formula & symmetry & system & functional & remark & result \\
\hline
Al$_{3}$GaTi$_{4}$ & Pmmm, #47 & +1% (010) biaxial strain & DFT (LDA) & - & N(E$_{F}$) 0.861 states/eV per atom \\
TiNb5W2C4 & Pm & +1.6% uniaxial strain along [001] & DFT (PBEsol) & - & V/N 13.3 Å3/atom \\
ZrSnSSe3 & - & sheet & rSCAN & - & calculated VBM–CBM gap 0.00 eV \\
Mn$_{4}$Sr$_{5}$CO$_{13}$ & Pm, #6 & - & PBE+U & - & heat of formation -2.60 eV per atom \\
CsFeMnO4 & Cm & - & DFT (r2SCAN) & - & magnetic moment per atom 0.00 μB per atom \\
AlGa$_{4}$InP$_{6}$ & Cm, #8 & +1.5% (100) biaxial strain & GFN1-xTB (tight binding) & - & total energy per atom referenced to zero strain 4.337 meV per atom; mean biaxial stress (tension positive) 2.013 GPa \\
NiPS3 & C2/m & +1% biaxial strain in the (001) plane & PBE+D3(BJ) & - & V/N 17.9 Å3/atom \\
BiHfBaNaO$_{6}$ & F$\bar{4}$3m, #216 & [110] axis strained uniaxially by -2.25% & CHGNet 0.3.0 (machine-learned potential) & - & total energy per atom referenced to zero strain 1.244 meV per atom; tension-positive uniaxial stress -2.926 GPa \\
SiGe & R$\bar{3}$m, #166 & - & PET-MAD-S 1.6 (machine-learned potential) & - & arithmetic mean of the Voigt and Reuss shear moduli 47.36 GPa; Young's modulus (Voigt–Reuss–Hill average) 118.3 GPa; c$_{11}$ 149.1 GPa; c$_{12}$ 47.98 GPa; c$_{13}$ 39.05 GPa; c$_{33}$ 155.4 GPa \\
NiMgTe$_{2}$ & P$\bar{4}$m2, #115 & - & revPBE & - & N(E$_{F}$) 0.915 states/eV per atom; average Fermi velocity 3.420 10⁵ m/s \\
Pb$_{6}$Se$_{3}$TeS$_{2}$ & P2, #3 & - & DFT (r2SCAN) & doubtful & electron effective mass 0.19 mₑ \\
CrMo$_{5}$Ti$_{2}$N$_{8}$ & P3m1, #156 & - & DFT (LDA) & - & calculated VBM–CBM gap 0.00 eV \\
Sn$_{6}$Cu$_{2}$Pd$_{3}$Co & P$\bar{3}$m1, #164 & [0001] axis strained uniaxially by -3% & DFT (PBEsol) & - & V/N 18.5 Å3/atom \\
hafnium germanate & I$\bar{4}$m2, #119 & - & MACE-MPA-0 (machine-learned potential) & - & arithmetic mean of the Voigt and Reuss shear moduli 62.72 GPa; Young's modulus (Voigt–Reuss–Hill average) 167.3 GPa; c$_{11}$ 279.1 GPa; c$_{12}$ 93.25 GPa; c$_{13}$ 128.4 GPa; c$_{33}$ 254.1 GPa \\
lead selenite & - & isolated sheet & WC & - & calculated lowest direct band-gap energy E$_{dir}$ 3.841 eV \\
TiZr$_{2}$HfSe$_{8}$ & P$\bar{4}$m2, #115 & - & DFT (PBE) & - & V/N 23.5 Å3/atom \\